Computed values

compound, space group, method, result
Fe7Ni5, P4/mmm, DFT-r2SCAN, spectral width of the hyperbolic region 0.00 eV; C*_ab 4; CIELAB L* 83; CIELAB a* -2; b* component in CIE L*a*b* color space 4; minimum ħω_p over polarizations 6.01 eV
CdSnSbAs, Cc, r²SCAN+rVV10, spectral width of the hyperbolic region 0.00 eV; C*_ab 3; CIELAB L* 67.2; CIELAB a* 3; b* component in CIE L*a*b* color space 0.0; α_sol (flat surface) 60 %